Calculated properties

O vacancy near the interface of orthorhombic Hf0.5Zr0.5O2(100) on amorphous SiO2, 0.7 Å into the orthorhombic Hf0.5Zr0.5O2 from interface 1 by TASK (remark: one site in one model; shallow levels aren't counted) => stable charge state (E_F at VBM of orthorhombic Hf0.5Zr0.5O2) 2 e, favoured charge state with the Fermi level at the conduction band edge of orthorhombic Hf0.5Zr0.5O2 0.00 e